ωB97M-V//PBE0-D3(BJ) gives the gas-phase reaction IrH(CO)4 → IrH(CO)3 + CO (remark: not checked against measurements) a heat of reaction, ΔH, at 298 K of 99.6 kJ mol⁻¹.